DFT results

cubic HfTi₃C₄ in Pm3̄m, (100) face, Ti₂C₂-terminated, with HfTiC₂ beneath by DFT (r2SCAN) => vacuum work function 4.65 eV
orthorhombic YCoGa in Pnma, (100) face, Y-terminated, with Co beneath by DFT (r2SCAN) => surface relaxation Δz of the outer Y atoms (relative to the slab center, outward positive) -0.22 Å